Simulation summary

HSE06+SOC predicts that negative charge carriers (e⁻) in Ca<sub>2</sub>MgSi<sub>2</sub>O<sub>7</sub> [No. 113] has a thermopower S with 1e+18 carriers/cm³ at 900 K of -543 μV K⁻¹, a thermopower S with 1e+19 carriers/cm³ at 900 K of -347 μV K⁻¹ and a thermopower S with 1e+20 carriers/cm³ at 900 K of -163 μV K⁻¹.

HSE06+SOC predicts that holes in K<sub>2</sub>Cd(SeO<sub>3</sub>)<sub>2</sub> [No. 166] (remark: The holes are so heavy that they may hop rather than move in bands, which the calculation assumes) has a thermopower S with 1e+18 carriers/cm³ at 900 K of 838 μV K⁻¹, a thermopower S with 1e+19 carriers/cm³ at 900 K of 640 μV K⁻¹, a thermopower S with 1e+20 carriers/cm³ at 900 K of 441 μV K⁻¹ and a thermopower S with 1e+21 carriers/cm³ at 900 K of 240 μV K⁻¹.

r²SCAN+SOC predicts that electrons in Mg2SiO4 [P-3m1] has a thermopower S with 1e+18 carriers/cm³ at 900 K of -526 μV K⁻¹, a thermopower S with 1e+19 carriers/cm³ at 900 K of -330 μV K⁻¹ and a thermopower S with 1e+20 carriers/cm³ at 900 K of -150 μV K⁻¹.

HSE06+SOC gives negative charge carriers (e⁻) in half-Heusler ScPdSb a thermopower S with 1e+18 carriers/cm³ at 900 K of 37 μV K⁻¹, a thermopower S with 1e+19 carriers/cm³ at 900 K of -84 μV K⁻¹, a thermopower S with 1e+20 carriers/cm³ at 900 K of -308 μV K⁻¹ and a thermopower S with 1e+21 carriers/cm³ at 900 K of -144 μV K⁻¹.

HSE06+SOC gives negative charge carriers (e⁻) in LuIrSi [No. 62] a thermopower S with 1e+18 carriers/cm³ at 900 K of -13 μV K⁻¹, a thermopower S with 1e+19 carriers/cm³ at 900 K of -13 μV K⁻¹, a thermopower S with 1e+20 carriers/cm³ at 900 K of -14 μV K⁻¹ and a thermopower S with 1e+21 carriers/cm³ at 900 K of -22 μV K⁻¹.

r²SCAN+SOC predicts that electrons in BaYCuSeS2 [Cmcm] has a thermopower S with 1e+18 carriers/cm³ at 900 K of -597 μV K⁻¹, a thermopower S with 1e+19 carriers/cm³ at 900 K of -400 μV K⁻¹, a thermopower S with 1e+20 carriers/cm³ at 900 K of -209 μV K⁻¹ and a thermopower S with 1e+21 carriers/cm³ at 900 K of -66 μV K⁻¹.

HSE06+SOC predicts that negative charge carriers (e⁻) in Sr<sub>2</sub>Te<sub>3</sub>O<sub>8</sub> [No. 15] has a thermopower S with 1e+18 carriers/cm³ at 900 K of -732 μV K⁻¹, a thermopower S with 1e+19 carriers/cm³ at 900 K of -534 μV K⁻¹, a thermopower S with 1e+20 carriers/cm³ at 900 K of -335 μV K⁻¹ and a thermopower S with 1e+21 carriers/cm³ at 900 K of -139 μV K⁻¹.

r²SCAN+SOC predicts that negative charge carriers (e⁻) in K<sub>2</sub>(OH)Br [No. 11] has a thermopower S with 1e+18 carriers/cm³ at 900 K of -528 μV K⁻¹, a thermopower S with 1e+19 carriers/cm³ at 900 K of -332 μV K⁻¹ and a thermopower S with 1e+20 carriers/cm³ at 900 K of -151 μV K⁻¹.

HSE06+SOC gives holes in Sr3Zr2O7 [I4/mmm] a thermopower S with 1e+18 carriers/cm³ at 900 K of 798 μV K⁻¹, a thermopower S with 1e+19 carriers/cm³ at 900 K of 600 μV K⁻¹, a thermopower S with 1e+20 carriers/cm³ at 900 K of 403 μV K⁻¹ and a thermopower S with 1e+21 carriers/cm³ at 900 K of 217 μV K⁻¹.

r²SCAN+SOC predicts that negative charge carriers (e⁻) in alpha-Y<sub>2</sub>Si<sub>2</sub>O<sub>7</sub> has a thermopower S with 1e+18 carriers/cm³ at 900 K of -614 μV K⁻¹, a thermopower S with 1e+19 carriers/cm³ at 900 K of -417 μV K⁻¹, a thermopower S with 1e+20 carriers/cm³ at 900 K of -228 μV K⁻¹ and a thermopower S with 1e+21 carriers/cm³ at 900 K of -83 μV K⁻¹.

HSE06+SOC predicts that holes in TeOF2 [P21] has a thermopower S with 1e+18 carriers/cm³ at 900 K of 755 μV K⁻¹, a thermopower S with 1e+19 carriers/cm³ at 900 K of 557 μV K⁻¹, a thermopower S with 1e+20 carriers/cm³ at 900 K of 359 μV K⁻¹ and a thermopower S with 1e+21 carriers/cm³ at 900 K of 170 μV K⁻¹.

HSE06+SOC gives holes in Bi<sub>4</sub>SeS<sub>5</sub> [No. 12] a thermopower S with 1e+18 carriers/cm³ at 900 K of -220 μV K⁻¹, a thermopower S with 1e+19 carriers/cm³ at 900 K of -142 μV K⁻¹, a thermopower S with 1e+20 carriers/cm³ at 900 K of 307 μV K⁻¹ and a thermopower S with 1e+21 carriers/cm³ at 900 K of 188 μV K⁻¹.